First-principles data

Q: What does PBE-D4 give for Zn MOF-74 with Cd on 3 of six sites and N on its rings?
A: The PH₃ binding strength is 74.1 kJ mol⁻¹, the mass density (ρ) is 1.37 g/cm^3, the D_i is 11.7 angstrom and the pore limiting diameter is 11 angstrom.

Q: What does DFT (r2SCAN) give for Tb₆Ni₂Sn (space group Immm)?
A: The cell volume per atom is 26 Å³ per atom.

Q: What does DFT (r2SCAN) give for CsAlTiO₄ (space group F-43m)?
A: The high-frequency dielectric constant ε_∞ (r2SCAN) is 2.74.

Q: What does the study of doping limits (r2SCAN+rVV10, against HSE06's band edges) give for Zn₂GeSe₄ (space group I-4)?
A: The lowest Fermi level attainable by p-type doping, referenced to the VBM is 0.28 eV, the n-type doping limit below the CBM is 0.28 eV and the min(n-type doping limit below CBM, p-type doping limit above VBM) is 0.28 eV.

Q: What does DFT (r2SCAN) give for Sr2ScSn2 (space group Cmcm)?
A: The ρ_calc is 4.62 g/cm^3, the energy relative to competing phases is 34 meV/atom, the cohesive energy is 3.56 eV/atom and the total density of states (TDOS) at E_F is 0.33 per eV per atom.

Q: What does DFT (r2SCAN) give for the (001) surface of KIr2Si2 (space group I4/mmm)?
A: The surface energy is 0.4 J/m².

Q: What does DFT (r2SCAN) give for Ba₃AlN₃ (space group P6₃/m)?
A: The ρ_calc is 4.92 g/cm^3, the energy relative to competing phases is 70 meV/atom and the cohesive energy is 4.31 eV/atom.

Task: estimate the r2SCAN+rVV10 result for BiScO4 (space group P2/c).
Answer: cell volume per atom 12 Å³ per atom

Q: What does r2SCAN+rVV10 give for LiAsF₆ (space group R-3)?
A: The ρ_calc is 3.70 g/cm^3, the energy relative to competing phases is -141 meV/atom and the cohesive energy is 3.88 eV/atom.

Task: estimate the DFT (PBE) result for Pa₃O₄N₂Br(0001) surface (space group R-3m) (another cut) (remark: may be polar).
Answer: surface energy 0.7 J/m²

Task: estimate the DFT (r2SCAN) result for ScNiGa₄H (space group Cmcm) (no spin).
Answer: formation energy per atom -0.3 eV/atom

Q: What does DFT (r2SCAN) give for ThTl₃(111) surface (space group Pm-3m)?
A: The surface energy is 0.7 J/m².